Calculated properties

Compound, Case, Method, Remark, Result
gas-phase dissociative electron attachment e⁻ + HCOOMe → CH3OCO + H⁻, parent molecule: methyl formate, ωB97M-V//ωB97X-D3(BJ), not checked against measurements, reaction threshold energy from thermochemistry at 0 K 3.46 eV
gaseous ReO2(OMe), name: methoxodioxorhenium, binary-encounter-Bethe (BEB) theory on Hartree-Fock orbitals with an ωB97M-V threshold, not checked against measurements; Hartree-Fock's electronic state may differ from DFT's, electron-impact TICS at 70 eV 10.4 Å²; electron-impact TICS at 100 eV 10.6 Å²; electron-impact TICS at 200 eV 9.06 Å²; electron-impact TICS at 500 eV 5.64 Å²; electron-impact TICS at 1000 eV 3.50 Å²
"HfO2:Y,P (9.38 and 9.38 cat%, respectively) in the monoclinic P21/c phase", "relaxed lattice parameters and positions (zero stress), one Hf26Y3P3O64 SQS, no configurational averaging", r²SCAN+rVV10, -, mean Born dynamical charge of Y 3.92 e; mean Born dynamical charge of Hf 5.09 e; mean Born dynamical charge of P 4.05 e; mean Born dynamical charge of O -2.44 e
aqueous [Cu(C3H5NO2S)(H2O)]⁻, "distorted T-shaped, singlet, ligand bound by 1 amine N and 1 thiol S; ligand, in any protonation state: L-cysteinate", B3LYP-D4/C-PCM with no outer waters, -, Cu–N coordination bond length for the ligand's amine group 2.189 Å; bond length from Cu to the ligand's thiol S 2.209 Å; d(Cu–OH2) 2.038 Å
organosilicate glass (SiCOH) with 25% of the bridging O atoms replaced by CH2 (Si32C16O48H32 supercell), "one CH4 molecule, most favorable site in one cell, center to nearest glass atom 2.69 Å before insertion, shortest contact after insertion 2.36 Å for H–H, no thermal motion", r²SCAN+rVV10, the glass is a bond-switching model, 7th largest harmonic wavenumber of the guest species with the host immobilized 1320 cm-1; 8th largest harmonic wavenumber of the guest species with the host immobilized 1310 cm-1; 9th largest harmonic wavenumber of the guest species with the host immobilized 1300 cm-1; 10th largest harmonic wavenumber of the guest species with the host immobilized 230 cm-1; 11th largest harmonic wavenumber of the guest species with the host immobilized 150 cm-1; 12th largest harmonic wavenumber of the guest species with the host immobilized 130 cm-1
the Σ3 (110)/(114)[1-10] asymmetric tilt grain boundary in diamond-cubic Si, -, HSE06, not checked against measurements; may depend on the cell's size, work of separation 2.68 J/m²
clean Ru(0001), "reaction Hf(NO3)4 → HfN4O12* (with its ring open) at a full inhibitor layer of acetylacetone (enol) (bound by Hacac → C5H7O2* + ½ H2; 2.5 per nm²), 10 Pa gas pressure, 1.57 nm² cell", transition-state theory on r²SCAN+rVV10, "not checked against measurements; from a constrained structure, not a true saddle; the adsorbed precursor is ionized, so this holds only at about one per cell; the inhibitors move aside, over an unknown barrier; the rate leaves out the wait in a deeper state, so may be far too fast; the top may be a constrained point on the way into the layer; with estimated vibrations", "log10 of the net rate per site in s⁻¹ at 150 °C, ignoring competing reactions 1.0; log10 of the net rate per site in s⁻¹ at 250 °C, ignoring competing reactions 0.4; log10 of the net rate per site in s⁻¹ at 350 °C, ignoring competing reactions 0.1"
t-phase ZrO2 (P42/nmc) with 6.25% Y (cation-site basis) and 1.56% compensating O vacancies (O-site basis), "εxx = εyy = +1% referred to the polar phase's (001) plane, this phase's own lowest-energy orientation, one SQS realization, Zr30Y2O63", r²SCAN+rVV10, -, "average volume per cation 34.67 Å3; (σxx + σyy)/2 with z along the plane normal, tensile positive 5.5 GPa"
the reaction SiH2OCH(CH2N(CH3)2)(CH3)* → SiHOCH(CH2N(CH3)2)(CH3)* + H* on Ni-terminated δ-Ni2Si(100) (axes b < a < c), -, rev-vdW-DF2, this method missed its lab check, "forward barrier Ea,fwd, referenced to the adsorbed reactant 0.32 eV"
one Na atom on unsupported 1H-MoS2 monolayer with three S columns removed around a single ring, "initial adsorption site, periodic layer of 75 atoms per supercell", r²SCAN+rVV10, -, HOMO energy referenced to vacuum at the atom-bearing face -5.27 eV; lowest unoccupied eigenvalue aligned to the electrostatic vacuum potential on the atom's side -4.74 eV
"hydroxylated monoclinic HfO2(-111), with 2.3 terminal OH and 2.3 bridging OH per nm²", "surface O atom (bonded to 2 Hf, and to Ta of the adsorbate; 0.6 Å below the adsorbate-free surface's top heavy atom) beside intact adsorbed TaCl5, coverage 0.76 per nm²", r²SCAN+rVV10, a bond of the surface opens, smallest bond length d(O–Hf) 2.17 Å; longest O-Hf bond distance 2.28 Å; bond length between surface O and adsorbate Ta 1.87 Å
regular Hf-O bond near the interface of orthorhombic Hf0.5Zr0.5O2(100) on amorphous SiO2, "0.2 Å into the orthorhombic Hf0.5Zr0.5O2 from interface 1, total charge 0, reaction: among the atoms of Hf-O + H2O, a step that breaks Hf-O, O-Si and O-H and forms O-H", HISS, one path at one site in one model; not checked against measurements, energy change from the isolated neutral site and gaseous H2O to the initial state -0.93 eV; energy of the final state with respect to the neutral site plus free H2O -0.64 eV
arsenic-doped silicon (Fd-3m) with a substitutional dopant concentration of 7.7×10²⁰ cm⁻³ (1.56 at.%), "periodic charge-neutral doping, pristine r2SCAN lattice constants, SOC not included", HSE06 on r²SCAN geometries, this method missed its lab check, Fermi energy measured from the top of the valence band 1.344 eV; electron optical effective mass 0.356 m0; bare plasma frequency ωp 1.73 eV
hydrogen-terminated Ge(110) surface, "reaction BH3(g) + H* → BH2* + H2(g) (exchange with a surface group; the two bonds swap partners) at a surface Ge atom, 1.36 nm² slab cell", HSE06-D3(BJ)//r²SCAN+rVV10, not checked against measurements, ΔE_rxn from the separated reactants to the separated products -0.06 eV
"clean Si(001)-2×1, strained by −1.5% in its plane", "neutral C atom on Si's site, periodic cell with a 2.29 nm² cross section", rev-vdW-DF2//r²SCAN+rVV10, r2SCAN+rVV10 missed its lab check, segregation energy from the ninth atomic layer to the sixth atomic layer (negative if favourable) -0.06 eV
clean Cu(100), "ordered monolayer of the alkyne C14H26 (R-C≡CH → RCC* + ½ H2, R = dodecyl), 3.94 × 10¹⁴ molecules/cm², 1 per cell", optB88-vdW on rev-vdW-DF2 geometries, this kind of calculation missed its lab check; such changes were mostly too negative; noisy by about 0.05 eV, ΔΦ -1.51 eV